Compound  Space group  Functional  Remark  E_f [eV per atom]
Zr4Co3As6P2  P-4m2, tetragonal  DFT (PBE)  -  -0.8
Cu4InSn2Sb (copper indium tin antimonide)  I4/mmm, tetragonal  r2SCAN+rVV10  -  0.2
FeRhAu intermetallic  P4/nmm, tetragonal  DFT-LDA  doubtful: it includes the strain energy of another functional's geometry  0.1
ScHf3Co8 intermetallic  R3m, rhombohedral  DFT-LDA  doubtful: it includes the strain energy of another functional's geometry  -0.5
Cd2Sn2Se3Te  Amm2, orthorhombic  r2SCAN+rVV10  -  -0.4
LiNaBi2Ti4O12  Amm2, orthorhombic  mBEEF  doubtful: it includes the strain energy of another functional's geometry  -2.7
Li4B4TeSSe6  P1, triclinic  PET-OMAD-S (machine-learned potential)  -  -0.6
CrAg2 intermetallic  I4/mmm, tetragonal  DFT (PBEsol)  -  0.4
CaPS3  R-3, rhombohedral  r2SCAN+D3(BJ)  -  -1.3
Au5In intermetallic  P4/mmm, tetragonal  r2SCAN+rVV10  doubtful: it includes the strain energy of another functional's geometry  -0.1
Hf3Sb2 (hafnium antimonide)  R-3m, rhombohedral  MACE-MPA-0 (machine-learned potential)  -  -0.3
Bi8Te3 (bismuth telluride)  R-3m, rhombohedral  rev-vdW-DF2  -  -0.1